Computed values

Q: What does DFT-r2SCAN give for an O atom (bonded to 1 Ga and 2 Zn; 3.75 Å from the defect) at interstitial H (charge +1; as a hydroxyl; nearest metals Zn at 2.4 Å, Ga at 2.6 Å, Ga at 2.6 Å, In at 3.1 Å and Zn at 3.2 Å) in a-InGaZnO$_{4}$ at a low density of 5.53 g/cm³ (remark: not checked against measurements; a learned potential made the glass; without the cell's charged background, about 0.2 eV higher per unit of positive charge; with the core hole its sign may differ)?
A: The O 1s BE shift (initial state only) vs. mean O BE of the defect-free film is 0.03 eV and the change in the atom's initial-state O 1s binding energy on introducing the defect is 0.13 eV.